{"formula": "ordered Zn₀.₁Cd₀.₃Hg₀.₆S₀.₄Te₀.₆", "sg": "Pm", "xc": "r2SCAN", "ΔE_mix vs. R3m Cd₂Hg₃S₂Te₃ and R3m Zn₂Hg₃S₂Te₃ [meV/atom]": -8.973}